Simulation summary

1. In4Te2SeS (R3m): HSE06+D3(BJ) calculated width of the largest electronic gap close to EF 0.851 eV, calculated energy gap between occupied and unoccupied states 0.851 eV
2. K2MgH4Cr2O10 (P-1): DD-r²SCANH calculated width of the largest electronic gap close to EF 6.489 eV, calculated energy gap between occupied and unoccupied states 6.489 eV
3. clinohedrite (CaH2ZnSiO5), N at the O position (site 5 of 5), 1 in every 20 substituted: evGW@r²SCAN (remark: doubtful) calculated width of the largest electronic gap close to EF 4.428 eV
4. In3Al3P5Sb (Cm), neutral Al vacancy (next to 4 P), 36-atom cell: r²SCAN+D3(BJ) calculated width of the largest electronic gap close to EF 1.264 eV, calculated energy gap between occupied and unoccupied states 0.000 eV